DFT results

formula	symmetry	functional	remark	transverse speed of sound in a polycrystal [km/s]	elastic Debye temperature [K]
Rb3I2Cl	#63	PET-OMAD-S (machine-learned potential)	-	1.211	114.4
ordered Zn0.5Cd0.5S0.25Se0.5Te0.25	#1	PET-OMat-S (machine-learned potential)	-	1.983	220.1
ordered In0.25Ga0.5Al0.25Sb0.5As0.5	#8	DFT-LDA	-	2.532	281.8
Cs2SiGeH6	Pm	DFT (PBEsol)	-	1.330	162.4
KLiMg3O4	#8	HISS	-	4.228	607.9
Sr2HfSe4	#55	DFT (PBEsol)	-	2.098	230.9
Pt4Pd3Au5	#8	PET-OMAD-S (machine-learned potential)	-	1.570	211.6
YPtNi	#74	DFT (PBEsol)	-	2.500	326.8
Ta3Nb3Cd3Ag	#38	PET-MAD-S 1.6 (machine-learned potential)	-	2.112	265.7
ordered HfSn0.5Si0.5O4	#35	DFT (PBEsol)	-	3.811	566.0
Mo2InGaO8	Imm2	PET-OMat-S (machine-learned potential)	-	3.609	529.3
Hf3ZrIn2	P-3m1	PET-OMAD-S (machine-learned potential)	-	2.099	252.1
TaMo2Mn	#71	HSE06 hybrid DFT	-	3.260	440.1
Hf3ScPd2Au6	#107	PET-OMat-S (machine-learned potential)	-	1.910	242.4
ordered NbSe0.25S0.75	#187	DFT (PBEsol)	-	3.721	491.9
RbAg2AuS2	#12	DFT (PBEsol)	-	1.160	127.2
Fe3Ga2Al	#123	DFT (PBEsol)	-	3.503	513.9
CaIn2S4	#66	DFT (PBEsol)	-	2.282	264.3
Li3Rh6SiGe2	#71	PET-MAD-S 1.6 (machine-learned potential)	-	3.374	482.7
Ca2Fe3CoSi2P2	C2	MACE-MPA-0 (machine-learned potential)	-	4.041	541.7
Mo3PtSe8	R-3	DFT (PBEsol)	-	2.768	343.7
La2CdPbO4Br2	#38	DFT (PBEsol)	-	1.255	151.4
ordered AlAs0.4Sb0.6	#119	DFT (PBEsol)	-	2.808	312.1
SrMgPdSnGe	C2221	HSE06 hybrid DFT	-	2.196	256.6
ordered SrBr0.5Cl1.5	#115	PET-OMAD-S (machine-learned potential)	-	1.872	204.5
SrCaN2H	P-1	PET-OMat-S (machine-learned potential)	-	2.762	359.3
VAuAl	P63/mmc	HSE12	not the ground state	2.620	343.8
RbVOBrCl3	#1	r2SCAN meta-GGA	-	1.310	145.1
ordered AlP0.2As0.8	#82	DFT (PBEsol)	-	3.430	403.5
ordered AuSI0.25Br0.75	#1	rVV10	-	1.379	153.6
MoRuIrO6	#156	DFT (PBEsol)	-	3.223	509.2
TiCd2	#191	DFT-LDA	-	2.473	313.9